First-principles data

With DFT-r2SCAN, we obtain for the (131) surface plane of Sc2Se3 (C2/c) (Sc2Se3-terminated, with Sc2Se3 beneath) a tensile surface stress τ averaged over in-plane directions of 1.0 N/m.

With DFT-r2SCAN, we obtain for the (111) surface plane of AlCr2Se4 (Fd-3m) (terminated by a half-occupied layer of Cr, with Al beneath) a tensile surface stress τ averaged over in-plane directions of 0.1 N/m.

Calculations on the (010) surface of wolframite-type ScTaO4 (P2/c) (ending in 2 O over Sc) with DFT-r2SCAN yield a tensile surface stress τ averaged over in-plane directions of 1.6 N/m.

Calculations on the (011) surface plane of NdYbS3 (Cmcm) (S-terminated, with S, S and Nd2Yb2 beneath) with DFT-r2SCAN yield a tensile surface stress τ averaged over in-plane directions of 1.1 N/m.

Calculations on the (011) surface plane of BaAg2In5 (Immm) (terminated by a half-occupied layer of Ba, with In beneath) with DFT-r2SCAN yield a tensile surface stress τ averaged over in-plane directions of 1.0 N/m.

Calculations on the (110) surface plane of CsCl-type NiGa (NiGa-terminated, with NiGa beneath) with DFT-r2SCAN yield a tensile surface stress τ averaged over in-plane directions of 4.2 N/m.

Calculations on the (100) surface plane of Ca2Mn3O8 (C2/m) (Ca-terminated, with 4 O beneath) with r²SCAN+U yield a tensile surface stress τ averaged over in-plane directions of -1.0 N/m.

With DFT-r2SCAN, we obtain for the (100) surface plane of YNiSi (Pnma) (Y-terminated, with NiSi beneath) a tensile surface stress τ averaged over in-plane directions of 1.7 N/m.

Calculations on the (100) surface plane of Ba2Cu(BO3)2 (C2/m) (Ba-terminated, with O beneath) with DFT-r2SCAN yield a tensile surface stress τ averaged over in-plane directions of 1.1 N/m.

Calculations on the (110) surface plane of Mg2FeIr5B2 (P4/mbm) (terminated by a half-occupied layer of Fe, with MgIr2 beneath) with DFT-r2SCAN yield a tensile surface stress τ averaged over in-plane directions of 2.4 N/m.

Calculations on the (001) surface of Ba3Sb4O (P21/c) (ending in Ba over Ba and Sb) with r²SCAN+rVV10 yield a tensile surface stress τ averaged over in-plane directions of 0.2 N/m.

With DFT-r2SCAN, we obtain for the (110) surface plane of L12 LiAl3 (terminated by a half-occupied layer of Al, with LiAl beneath) a tensile surface stress τ averaged over in-plane directions of 0.9 N/m.

Calculations on the (101) surface plane of V5SiC2 (I4/mcm) (terminated by a half-occupied layer of V, with V and C beneath) with DFT-r2SCAN yield a tensile surface stress τ averaged over in-plane directions of 2.0 N/m.

Calculations on the (100) surface plane of Ba2InSn (P21/m) (Sn-terminated, with Ba beneath) with DFT-r2SCAN yield a tensile surface stress τ averaged over in-plane directions of -0.1 N/m.

Calculations on the (001) surface plane of BaTeS3 (Pnma) (S-terminated, with Ba beneath) with r²SCAN+rVV10 yield a tensile surface stress τ averaged over in-plane directions of 0.0 N/m.

Calculations on the (100) surface plane of AgTiO(AsO4) (C2/c) (O-terminated, with O and AgTiOAs beneath) with DFT-r2SCAN yield a tensile surface stress τ averaged over in-plane directions of 1.4 N/m.

With r²SCAN+rVV10, we obtain for the (001) surface plane of Sn2H3CPO3Cl2 (P-1) (Sn-terminated, with Cl beneath) a tensile surface stress τ averaged over in-plane directions of 0.0 N/m.

Calculations on the (112) surface plane of PbSe2 (I4/mcm) (terminated by a half-occupied layer of Pb2Se2, with Se beneath) with r²SCAN+rVV10 yield a tensile surface stress τ averaged over in-plane directions of 0.2 N/m.

Calculations on the (0001) surface plane of Y3As2Te (P-3m1) (terminated by a half-occupied layer of Te, with Y beneath) with r²SCAN+rVV10 yield a tensile surface stress τ averaged over in-plane directions of 0.3 N/m.

With r²SCAN+rVV10, we obtain for the (011) surface plane of CuPt2F12 (P-1) (F-terminated, with F and F beneath) a tensile surface stress τ averaged over in-plane directions of 0.3 N/m.

With r²SCAN+rVV10, we obtain for the (010) surface plane of ordered Sn0.2Ge0.8Te (Immm) (SnGe4Te5-terminated, with SnGe4Te5 beneath) a tensile surface stress τ averaged over in-plane directions of -0.1 N/m.

Calculations on the (101) surface plane of ordered Ba2.5Sr0.5Mg2 (P4/mmm) (Mg-terminated, with Ba and Mg beneath) with DFT-r2SCAN yield a tensile surface stress τ averaged over in-plane directions of 0.4 N/m.

Calculations on the (103) surface plane of C11b Zr2Pd (Zr2Pd-terminated, with Zr2Pd beneath) with DFT-r2SCAN yield a tensile surface stress τ averaged over in-plane directions of 2.1 N/m.

With DFT-r2SCAN, we obtain for the (100) surface plane of Ge3O4 (Pbam) (GeO-terminated, with O beneath) a tensile surface stress τ averaged over in-plane directions of -1.2 N/m.